Computed values

| formula | space group | system | functional | defect formation enthalpy ΔHf [eV] |
|---|---|---|---|---|
| tetragonal CoRh₂Fe | No. 119 | neutral vacant rhodium site (site 2 of 2), 32-atom supercell, referenced to the pure elements | DFT-PBEsol | 2.14 |